Computed values

We ran HSE on Sb at a substitutional site in carbon (No. 227) (charge 0, spin 1/2, about C3v symmetry, nucleus: Sb with 7 C at 1.87 to 2.58 Å, part of the defect and with the most spin) (remark: the cell is far too small for this state) and found that its f component of the site's PAW-sphere spin magnetisation is 0.002 electrons.